{"compound": "Mg2Pd6Si", "space_group": "Fm-3m, cubic", "method": "r2SCAN", "cell volume per atom [A^3/atom]": 16.1}
{"compound": "CuPt2O6", "space_group": "Pnnm", "system": "(110) surface, slab: large", "method": "r2SCAN", "ΔE_NH3* (r2SCAN) [eV]": -2.37}
{"compound": "Cs6TaO4", "space_group": "C2221", "system": "(100) surface", "method": "r²SCAN+rVV10", "surface energy [J/m2]": 0.06}
{"compound": "LuScCu4", "space_group": "F-43m, cubic", "method": "r2SCAN", "elastic shear modulus [GPa]": 45, "modulus of elasticity in tension [GPa]": 118}
{"compound": "VSi2O6", "space_group": "C2, monoclinic", "method": "r²SCAN+U", "cell volume per atom [A^3/atom]": 13.9}
{"compound": "NaScSiO4(010) surface", "space_group": "Pnma, orthorhombic", "method": "r2SCAN", "surface energy [J/m2]": 0.88}
{"compound": "Ti3CuO", "space_group": "Cmcm", "system": "(001) surface", "method": "r2SCAN", "surface energy [J/m2]": 2.20}
{"compound": "CsZr18Se4S12", "space_group": "Cmm2, orthorhombic", "method": "r2SCAN", "net magnetic moment μ [μ_B/atom]": 0.00}
{"compound": "Zn21NiIn2Te24(010) surface", "space_group": "Pm, monoclinic", "method": "r2SCAN", "remark": "on the second side of (010), next to Ni and Zn", "Ea(H2(g) dissociative adsorption, r2SCAN) [eV]": 0.85}
{"compound": "MgPd2Pb", "space_group": "Fm-3m", "system": "(331) surface", "method": "r2SCAN", "WF [eV]": 3.96}
{"compound": "MnAl", "space_group": "Pmma", "system": "(100) surface", "method": "r2SCAN", "WF [eV]": 4.65}
{"compound": "CaLu2O4", "space_group": "Pnma", "method": "r2SCAN", "elastic shear modulus [GPa]": 75, "modulus of elasticity in tension [GPa]": 187}